DFT (r2SCAN) predicts that SrGeP2O8 (C2/m) has a lowest optical phonon at the zone centre (negative if imaginary) of 58.49 cm⁻¹, a mean electronic relative permittivity of 2.803 and a long-wavelength refractive index (mean over directions) of 1.674.
BEEF-vdW predicts that Mg7Ga (P-6m2) has a density of states within about 0.2 eV of the Fermi level of 0.420 states/eV per atom.
DFT (PBEsol) predicts that CaZnPb2As4 (I-4) has a formation energy of -0.08 eV/atom.
DFT (PBEsol) predicts that Ca2InGaN2 (P4mm) has a lowest optical phonon at the zone centre (negative if imaginary) of 105.2 cm⁻¹.
DFT (PBEsol) predicts that Cd3Mg2Te5 (I-4m2) has a volume of 33.9 Å³/atom.
PET-OMAD-S (machine-learned potential) predicts that SnSiGe2 (Pm) (-1% [010] uniaxial strain) has a volume of 24.7 Å³/atom.
DFT (PBEsol) predicts that MoRu2 (C2/c) (on the lattice of MoNi2) has an electron-phonon coupling constant λ of 0.472 and an electrons' mean free path at 300 K of 7.479 nm.
r²SCAN+D3(BJ) gives Zr4TeSe7 (P3m1) a highest zone-centre vibration of the computed cell of 255.6 cm⁻¹ and an energy of mixing from ZrTe2 and ZrSe2 in the P-3m1 structure of 5.448 meV/atom.
DFT (LDA) predicts that CrAu3 (Pm-3m) has a density of states within about 0.4 eV of the Fermi level of 0.555 states/eV per atom, a spin polarisation near the Fermi level of 20.76 % and a largest spin moment on one atom of 3.643 μB.
DFT (PBEsol) predicts that Cs2Na2ZrS3Se (P1) has a volume of 36.7 Å³/atom.
mTASK predicts that K2YBiS4 (P2/m) (+0.75% [100] uniaxial strain) has a theoretical smallest direct gap of 3.615 eV.
DFT (PBEsol) predicts that Cs4InF5 (I4) has a hole mass (harmonic mean over directions) of 2.346 m_e.
DFT (r2SCAN) gives LiAuAs2 (C2/m) a density of 6.911 g/cm³, a mean distance to the nearest neighbour of 2.527 Å, a lattice constant b of 3.554 Å, a lattice constant c of 5.538 Å, a β of the conventional cell of 112.0 ° and a mean distance from the As site to its 6 nearest neighbours of 2.623 Å.
DFT (PBEsol) predicts that Pt2RhZn (Pmm2) has a density of states within about 0.2 eV of the Fermi level of 1.256 states/eV per atom, a mean Fermi velocity of 2.554 10⁵ m/s, a shear modulus (Hill average) of 76.31 GPa, a Young's modulus (Hill average) of 206.9 GPa, a Drude plasma energy (mean over directions) of 4.905 eV and a resistivity times mean free path, ρλ (mean over directions) of 7.427 10⁻¹⁶ Ω m².
optB88-vdW predicts that TiNbVW (F-43m) has a lowest optical phonon at the zone centre (negative if imaginary) of 162.7 cm⁻¹.
r²SCAN+SOC gives BaAgIn2 (R3m) a formation energy of -0.41 eV/atom.